First-principles data

- tetragonal VFe8 (I4/mmm), -0.75% biaxial strain parallel to (001): r²SCAN (remark: doubtful) net magnetic moment μ 1.9 Bohr magnetons per atom
- tetragonal HfFeBC (P4/nmm): PET-OMat-S (machine-learned potential) (remark: not the ground state) Hill shear modulus 116.2 GPa, E_VRH 294.4 GPa, elastic constant C11 352.3 GPa, elastic constant C12 198.9 GPa, elastic constant C13 99.21 GPa, elastic constant C33 396.9 GPa
- NbWTe4, sheet, +1% in-plane uniaxial strain perpendicular to the shortest lattice vector: r²SCAN electronic density of states near the Fermi level (within about 0.2 eV) 0.592 states/eV per atom, energy difference ΔE with respect to the unstrained lattice 0.751 meV atom⁻¹, 2D uniaxial stress σ (positive in tension) 0.790 N/m
- trigonal Fe2In3 (P-3m1), +1% biaxial strain parallel to (0001): r²SCAN electronic density of states near the Fermi level (within about 0.2 eV) 0.339 states/eV per atom, electron spin polarization in an energy window around EF -34.30 %, maximum local spin moment 2.748 μ_B, energy difference ΔE with respect to the unstrained lattice 2.195 meV atom⁻¹, avg. in-plane stress (+ = tension) 1.781 GPa